crystal  symmetry  system  functional  result
ilmenite sodium bismuthate(V)  R-3  H at an interstitial site (H_i)  the study of a defect in HSE06 (with r2SCAN+rVV10's lattice and size correction)  depth of the deepest CTL from the closest band edge (HSE06 hybrid functional) 0.04 eV; HSE06 donor level of Hi below the conduction band minimum 0.04 eV; E_f(H_i⁺, EF = E_VBM) from HSE06 referenced to H2(g) -2.68 eV
triclinic Ga4Sr3O9  P-1  -  HSE  minimum direct CB1–CB2 splitting near the CBM (HSE06, up to 5 eV) 1.98 eV
orthorhombic Nb2HfC2  Immm  Cl at an interstitial site (Cl_i)  r²SCAN  Eb of one added Cl atom 0.15 eV; relaxation volume of one Cl interstitial 10.3 Å3; Δμ_tot of the cell upon incorporation of a single Cl atom 0.00 μ_B
hexagonal Ni6NbSc  P6_3/mmc  -  r²SCAN  bulk modulus K 201 GPa